DFT results

Q: What does GAM give for La₂YO₃ (P-3m1, No. 164) (under biaxial strain of +2.4% in the (0001) plane)?
A: The density of states within about 0.2 eV of the Fermi level is 0.567 states/eV per atom, the energy relative to the unstrained cell is 8.526 meV/atom and the mean in-plane stress, positive in tension is 4.113 GPa.

Q: What does DFT-LDA give for BaPtCdSn2 (Imm2)?
A: The density of states within about 0.2 eV of the Fermi level is 0.463 states/eV per atom.

Task: estimate the optB86b-vdW result for Ba₂LaZrO₆ (C2/m, No. 12) (uniaxial [010] strain of -2.4%).
Answer: density of states within about 0.2 eV of the Fermi level 1.044 states/eV per atom

Task: estimate the HSE06 hybrid DFT result for WPt₃Zn₂ (P4/mmm, No. 123).
Answer: density of states within about 0.2 eV of the Fermi level 0.344 states/eV per atom, shear modulus (Hill average) 95.20 GPa, Young's modulus (Hill average) 247.6 GPa, elastic constant C11 409.4 GPa, elastic constant C12 52.80 GPa and elastic constant C13 161.2 GPa